DFT results

DFT-PBE gives GaAl₃P₂N₂ [Cmc2₁] an energy of mixing ΔE_mix (reference states: Al₃GaN₄ and Al₃GaP₄, both in space group P63mc) of 171.6 meV atom⁻¹.